Calculated properties

Li2SnO3 (Cmc21), (100) surface, 15.1 Å film by DFT (PBEsol) → mean distance to the nearest neighbour 1.923 Å, distance between the film's outermost nuclei 13.46 Å, shortest distance between two atoms 1.847 Å
MgSnPAs (I212121), In_Mg, 1 in 10 by DFT (PBEsol) → substitution energy 1.30 eV
(100) InGa2Al3P6 surface (C2), 11.7 Å film by r2SCAN meta-GGA → surface energy 0.95 J/m²
La2Ru2Zn (C2/m), La_Ru^{×}, 30-atom cell, from the pure elements by r2SCAN meta-GGA → defect formation energy 1.10 eV
Zr5FeSb3 (P63/mcm), Mn_Fe, 1 in 4 by SevenNet-l3i5 (machine-learned potential) → substitution energy 0.04 eV
Co2FeGe (Pm-3m) by DFT-LDA → net moment 1.28 μB per atom [expt.: Co2FeGe (L2_1, Fm-3m): saturation moment per atom = 1.43 μB]
YbNi2As2 (Fmmm) by GAM → volume 16.2 Å³ per atom
LaZnGa3 (I4mm), Zn_i^{×}, 25-atom cell by HISS → density of states within about 0.4 eV of the Fermi level 0.232 states/eV per atom
Ca2HgBr6 (C2/m), sheet, 1 layer by HSE12s+SOC → calculated band gap 3.56 eV
(100) Fr2TaOCl5 surface (I4mm), 3.5 Å film by HSE06 hybrid DFT → surface energy 0.10 J/m²
LaPdGaN (P4/nmm), V_N^{×}, 32-atom cell by HSE06 hybrid DFT → density of states within about 0.4 eV of the Fermi level 0.307 states/eV per atom
macedonite (lead(II) titanate) by PET-MAD-S 1.6+D3(BJ) (machine-learned potential) → bulk modulus 82 GPa [expt.: bulk modulus = 88 GPa (tetragonal perovskite, single crystal, Brillouin light scattering)]
delafossite AgAlO2 (R-3m), (10-10) surface, 4.2 Å film by AM05 → work function 5.48 eV
BaGa2Ge2 (P-3m1), (10-11) surface, 13.4 Å film by BLYP → work function 3.12 eV
(11-20) divanadium trisulfide surface (R-3c), 5.6 Å film by r2SCAN meta-GGA (remark: doubtful: the cells may be in different spin or electronic states, so their differences needn't come from the stated change) → surface energy 0.85 J/m²
(001) BaPdGa surface (P213), 10.2 Å film by r2SCAN meta-GGA → mean distance to the nearest neighbour 2.668 Å, distance between the film's outermost nuclei 8.698 Å, shortest distance between two atoms 2.402 Å
(110) TiCrIrZn surface (F-43m), 4.3 Å film by DFT (PBEsol) → surface energy 2.25 J/m²
rutile MgF2 (P42/mnm), O substituting for F, 6.25% O by DFT (PBEsol) → net spin moment of the cell 1 μB, largest spin moment on one atom 0.778 μB
CZSiS (Pmn21), Bi_Zn, 1 in 4 by DFT-LDA (remark: doubtful) → calculated widest gap near the Fermi level 0.768 eV [expt.: undoped Cu2ZnSiS4 (orthorhombic, wurtzite-derived, Pmn21): band gap = 2.94 eV]
TiNb3C2N2 (I4/mmm) by PBEsol+DMFT → largest lasting moment of a d shell in the paramagnet 0.108 μB, largest instantaneous moment of a d shell 1.635 μB
(101) Sr2Ag surface (I4/mcm), 13.2 Å film by HSE06 hybrid DFT → density of states within about 0.2 eV of the Fermi level 0.688 states/eV per atom
In2CrAlO6 (R3), Hg substituting for Al, 1 in 4 by DFT (PBEsol) → substitution energy 7.74 eV
HfSn4S3Se7 (P3m1) by HSE06+D3(BJ) → calculated widest gap near the Fermi level 0.928 eV, calculated gap between filled and empty levels 0.928 eV
LaGeI (P-3m1), Ge_i^{×}, 24-atom cell, from the pure elements by r²SCAN+D3(BJ) → defect formation energy 2.35 eV
double perovskite Sr2AlSbO6, V_Sb^{×}, 40-atom cell by DFT (PBEsol) (remark: doubtful: the moment doesn't fit the electron count, so bands are partly filled on this k-mesh) → net spin moment of the cell 4.606 μB, largest spin moment on one atom 0.427 μB
VRh2 (Fmmm) by DFT (PBEsol) (remark: doubtful: it relaxed to a cell whose proportions differ from the given one's by over 8%) → density of states within about 0.4 eV of the Fermi level 1.159 states/eV per atom
(010) RhPtGe2 surface (Pmn21), 11.1 Å film by DFT (PBEsol) → surface energy 2.13 J/m²
Ti3MoCo2SiGe2 (Pm) by DFT (PBEsol) → energy of formation -0.67 eV per atom
Ge4Si (Cm), neutral Si vacancy (site 2 of 2), 50-atom cell by HSE06 hybrid DFT → calculated widest gap near the Fermi level 0.312 eV, calculated gap between filled and empty levels 0.000 eV [expt.: undoped Ge0.8Si0.2 (alloy, Fd-3m): band gap = 0.86 eV (single crystal)]
Ta2VRh (P42/mmc), W_Ta, 1 in 16 by r2SCAN meta-GGA → lattice constant a 5.062 Å, lattice constant c 4.948 Å, mean distance from the doped site to its 14 nearest neighbours 2.905 Å, change in volume per atom -0.402 %
rock salt hafnium(III) nitride (Fm-3m), Li_Hf, 6.25% Li by MS-PBEl → density of states within about 0.4 eV of the Fermi level 0.278 states/eV per atom
Sr2Mg2SiGe (P4mm), Pb substituting for Mg, 1 in 8 by vdW-DF-cx → density of states within about 0.4 eV of the Fermi level 0.281 states/eV per atom